Simulation summary

* NaAc(CO₃)₂ (No. 26): r2SCAN nearest neighbours (C–O) 1.28 Å, nearest neighbours (Na–O) 2.39 Å, nearest neighbours (Ac–O) 2.61 Å
* SnW(PO₄)₂ (No. 12): r2SCAN+U nearest neighbours (P–O) 1.50 Å, nearest neighbours (W–O) 1.97 Å, nearest neighbours (Sn–O) 2.48 Å
* NbGa₂Al (No. 139): r2SCAN nearest neighbours (Ga–Ga) 2.69 Å, nearest neighbours (Nb–Al) 2.69 Å
* Pb₂Bi₂Te₄S (No. 164): r2SCAN+rVV10 nearest neighbours (Pb–S) 3.01 Å, nearest neighbours (Bi–Te) 3.05 Å, nearest neighbours (Pb–Te) 3.21 Å
* YSc₂AgC (No. 123): r2SCAN nearest neighbours (Sc–C) 2.24 Å, nearest neighbours (Y–C) 2.50 Å, nearest neighbours (Y–Ag) 3.16 Å
* cubic GdNiSb: r2SCAN nearest neighbours (Gd–Ni) 2.76 Å, nearest neighbours (Ni–Sb) 2.76 Å
* RbLaSnSe₃ (No. 11): r2SCAN+rVV10 nearest neighbours (Sn–Se) 2.64 Å, nearest neighbours (La–Se) 2.96 Å, nearest neighbours (Rb–Se) 3.44 Å
* ZnCoP₂O₇ (No. 5): r2SCAN+U nearest neighbours (P–O) 1.52 Å, nearest neighbours (Zn–O) 2.04 Å, nearest neighbours (Co–O) 2.05 Å